Computed values

KCdScTe<sub>3</sub> (space group Cmmm) by DFT-r2SCAN => ΔH<sub>f</sub> -1.1 eV/atom
NaTbW<sub>2</sub>O<sub>8</sub> (space group P1) by DFT-r2SCAN => max. k_t² 1.3 %, piezoelectric charge coefficient d<sub>33</sub> along the direction of its maximum 2.6 pC/N, highest longitudinal piezoelectric stress constant 0.42 C/m², largest thin-film transverse piezoelectric coefficient e31,f 0.65 C/m², maximum longitudinal piezoelectric voltage coefficient 21.9 mV m/N, highest thin-film figure of merit for energy harvesting (e31,f²/ε) 3.5 GPa